B2GP-PLYP-D3(BJ)//ωB97X-D3(BJ) predicts that the gas-phase ion-pair formation e⁻ + SnMeF3 → SnMeF2⁺ + F⁻ + e⁻ (remark: not checked against measurements) has a thermodynamic threshold energy at 0 K of 9.82 eV. transition-state theory on rev-vdW-DF2//r2SCAN+rVV10 gives tetrakis(dimethylamido)molybdenum adsorbed on a full inhibitor layer of butanethiol (bound by BuSH → C4H9* + S* + ½ H2; 2.7 per nm²), less one molecule per cell, on clean W(110) surface (1.48 nm² slab cell, gas phase at 10 Pa) (remark: not checked against measurements; it binds more strongly between the inhibitors; its electronic state is in doubt; rates may be too high at low temperature; with estimated vibrations) a common logarithm of the fraction of sites occupied by the intact molecule at equilibrium at 250 °C, disregarding reactions of -5.2. r²SCAN gives extra O atom at an interstitial site near the amorphous HfO₂/amorphous In₃GaZn₂O₈ interface (5.8 Å into the amorphous In3GaZn2O8 from interface 2, bonded to 1 O at charge +2, bonded to 1 Ga + 2 In + 1 Zn at charge -2) (remark: one site in one model; a metastable level in HSE06; the glass itself may hold the carrier; the defect moves or rebonds away from this site; not converged with the cell's size; the same calculation in HSE06 missed its lab check) a (-1/-2) charge transition level above the a-In₃GaZn₂O₈ VBM of 0.54 eV. r2SCAN+rVV10//rev-vdW-DF2 gives the surface reaction AlH(CH₃)₂(ads) + IrF₆(ads) → AlH(CH₃)₂F(ads) + IrF₅(ads) on Al/Ir-terminated IrAl(110) (remark: this method puts whole depositions too far uphill; a bond is so stretched that an adsorbate may be little more than its pieces; the surface itself rearranges) a ΔE_rxn (species adsorbed separately) of -3.11 eV. r2SCAN+rVV10 predicts that the reaction PCl3 → PCl2* + Cl* on Ge(100)-(2×1), with one H on each dimer atom (1.28 nm² cell) (remark: not checked against measurements; other bonds change too) has an adsorbed-product state energy with respect to the isolated reactants of 0.16 eV. scalar-relativistic PBE0 gives the isolated neutral Se–Br diatomic system (head-on approach along the lowest potential curve found, at the stated c.m. energy) (remark: not checked against measurements) a minimum interatomic separation R_min in a collision at 1000 eV of 0.612 Å and a minimum interatomic separation R_min in a collision at 3000 eV of 0.427 Å. scalar-relativistic r2SCAN gives the isolated neutral Al–P diatomic system (lowest-energy spin-unrestricted solution found) a net number of unpaired electrons at 1.2 Å of 0.00, a net number of unpaired electrons at 1.3 Å of 0.00, a net number of unpaired electrons at 1.4 Å of 0.00, a net number of unpaired electrons at 1.5 Å of 0.00, a net number of unpaired electrons at 1.6 Å of 0.00 and a net number of unpaired electrons at 1.8 Å of 0.00. r2SCAN+rVV10 with spin–orbit coupling predicts that an adatom of Se on free-standing monolayer 2H-MoSe2 (remark: such values missed their lab check) has a (-1/0) thermodynamic transition level above the valence band edge of 1.82 eV, a (-1/0) thermodynamic transition level below the conduction band edge of -0.36 eV and a charge-state transition energy E(0/-1) on the absolute vacuum scale of -3.66 eV. r2SCAN+rVV10 gives a free-standing (110) slab of polar orthorhombic (Pca21) HfO₂ with 8 cation layers (polar c axis, 1 × (3 O → 2 N) per 36 Å² cell on each surface) (remark: not checked against measurements) an effective coordination number in cation layer 1 from the surface, averaged over both faces of 4.9, an effective coordination number in cation layer 2 from the surface, averaged over both faces of 6.1, an effective coordination number in cation layer 3 from the surface, averaged over both faces of 6.8 and an effective coordination number in cation layer 4 from the surface, averaged over both faces of 6.6. scalar-relativistic ωB97M-V predicts that the isolated neutral F–Xe diatomic system (pair energy minus the sum of the isolated-atom energies, lowest state found) (remark: not checked against measurements) has a pair interaction energy at an interatomic distance of 1.1 Å of 48.78 eV, a pair interaction energy at an interatomic distance of 1.2 Å of 29.68 eV, a pair interaction energy at an interatomic distance of 1.3 Å of 18.11 eV, a pair interaction energy at an interatomic distance of 1.4 Å of 11.06 eV, a pair interaction energy at an interatomic distance of 1.5 Å of 6.713 eV and a pair interaction energy at an interatomic distance of 1.6 Å of 3.990 eV. detailed balance with unit sticking on r2SCAN+rVV10//rev-vdW-DF2 predicts that Al(CH3)2Cp adsorbed on Al/Rh-terminated RhAl(110) (remark: the same calculation in rev-vdW-DF2 missed its lab check on binding energies) has a log10 of the desorption rate constant in s⁻¹ at 200 °C of -9.3, a log10 of the desorption rate constant in s⁻¹ at 300 °C of -4.1 and a log10 of the desorption rate constant in s⁻¹ at 400 °C of -0.5. r2SCAN+rVV10 gives lone Zr atom on a substrate-free pristine GaS single layer (saddle-point geometry for through-sheet diffusion) an out-of-plane distance from the center plane of the sheet of 0.65 Å, a Zr Bader charge of 1.57 e, a Hirshfeld spin population of Zr, N↑ − N↓ of 0.00 Bohr magnetons, a M_tot of 0 Bohr magnetons, a distance of closest approach between Zr and Ga atoms of 2.51 Å and a distance of closest approach between Zr and S atoms of 2.58 Å. RPBE at r2SCAN's lattice gives Au(Si)-Fᵢ in c-Si (charge 0, C1 symmetry, local vibrational mode: the only one found about its light atoms, mainly a stretch of Si-F) (remark: the ground state's spin is unsure; further local modes may be missing) an ω_harm (64-site cell, 1 k-point) of 764 cm^-1. DD-PBE0 on HSE06 geometries predicts that Zn on In's site next to interstitial H in bixbyite In2O3 [Ia-3] (charge +1, spin 1/2, on the In site with 6 O at a mean 2.19 Å, about C1 symmetry, nucleus: Zn with 4 O at 1.97 to 2.12 Å, part of the defect, 2.61 Å from the atom with the most spin) (remark: the isotropic part lacks core polarization) has an isotropic hyperfine coupling constant of ⁶⁷Zn of -20.3 MHz and an axial hyperfine parameter b(⁶⁷Zn) (where A∥ = a + 2b) of 1.44 MHz. PBEsol + dilute-defect thermodynamics gives a Ptᵢ center in Pt₂Si [I4/mmm, No. 139] (lowest-energy non-dumbbell interstitial found, in an open site) (remark: not checked against measurements) an apparent defect formation energy at 300 °C, stoichiometric composition of 2.48 eV, an Arrhenius formation energy at 300 °C in Pt-rich material (0.2 at.% excess Pt) of 1.83 eV and an Arrhenius formation energy at 300 °C in Si-rich material (0.2 at.% excess Si) of 3.40 eV. r2SCAN with semicore states gives an O atom (bonded to 1 In and 2 Zn at 1.89 to 2.02 Å) in amorphous mixed oxide of indium, gallium and zinc in the atomic proportions 3:1:1 (no defects, quench #3) (remark: such values missed their lab check; a learned potential made the glass) a nuclear quadrupole coupling constant C_Q of ¹⁷O of 5.00 MHz. PBEsol predicts that SrAu₂Ge₂ [I4/mmm, No. 139] (r2SCAN-relaxed structure) has a ρλ along the a axis at constant λ of 17.0 ×10⁻¹⁶ Ω m², a product of bulk resistivity and electron mean free path for current along c, with constant mean free path of 11.2 ×10⁻¹⁶ Ω m² and a ρ0λ from the directionally averaged conductivity in the constant-mean-free-path approximation of 14.5 ×10⁻¹⁶ Ω m². RPBE//rev-vdW-DF2 gives the reaction Co(CO)3(NO)* → Co(CO)2(NO)* + CO* on Co(0001) (remark: this method puts whole depositions too far uphill; a ligand is bound by another atom than usual) a ΔE_rxn (species adsorbed separately) of -0.72 eV. r²SCAN gives He interstitial at the (112) coherent twin boundary in Nb [Im3̄m, No. 229] (after shear displacement parallel to the boundary plane, starting from the ideal structure) (remark: not checked against measurements; may not be converged with the cell's size) a minimum segregation energy over the fault sites (E_seg < 0 when bound) of 0.092 eV and a segregation energy at the lowest-energy site near the fault (negative = bound) of 0.067 eV. binary-encounter-Bethe (BEB) theory on Hartree-Fock orbitals with an ωB97M-V threshold predicts that gaseous VH2 (name: vanadium dihydride) (remark: not checked against measurements; its ionization threshold is unsure; Hartree-Fock's electronic state may differ from DFT's) has a peak total electron-impact ionisation cross-section of 5.73 Å² and an electron energy at the peak of the ionisation cross section of 55 eV. r2SCAN on r2SCAN+rVV10 geometries predicts that an N atom (in C9H24HfN3; bonded to 2 C and Hf) of the adsorbed product of the step Hf(NEtMe)4 → Hf(NEtMe)3* + NEtMe* on bare TiN (100) substrate (surface coverage 0.86 nm⁻²) (remark: the product may have lower forms; the hole is probably overscreened in this small cell) has a Bader charge on N in the core-hole state, including the charge of the hole of -1.21 e and a Bader electrons gained by the adsorbate upon core-hole creation (overestimates the charge transfer) of 0.67. r2SCAN+rVV10 predicts that a C atom (bonded to H and 2 C, and to Mo of the surface) of intact adsorbed (benzene)(1,3-cyclohexadiene)ruthenium on 0.5 ML O(3-fold hollow)/Mo(110)-(2×1) (surface coverage 0.89 nm⁻²) (remark: partly dissociated, with a bond stretched by over 18%; at best metastable, as a reacted form is lower) has a C–H bond length of 1.09 Å, a minimum bond distance r_min(C–C) of 1.45 Å, a maximum C–C bond length of 1.46 Å, an adsorbate–substrate bond distance d(C–Mo) of 2.44 Å and a z − z(top heavy atom of the adsorbate-free surface) of 1.2 Å. HSE06 predicts that a-In-Ga-Zn-O (In:Ga:Zn = 1:4:1) containing an Cl_i defect (at a site where it rests at charge -1 as a chloride ion, with Cl bonded to Ga at 2.37 Å, Ga at 2.40 Å, In at 2.93 Å, Fermi level at the conduction band minimum, against ½Cl2) (remark: a learned potential made the glass; not checked against measurements; one site in one model; includes a lasting rearrangement of the glass) has a formation energy in charge state -1 of -0.15 eV. ωB97X-D3(BJ) predicts that gaseous Si(OMe) (name: methoxosilicon) has a ZPVE of 1.146 eV, a harmonic wavenumber of the lowest-frequency vibration of 132 cm^-1 and a maximum harmonic vibrational wavenumber of 3145 cm^-1.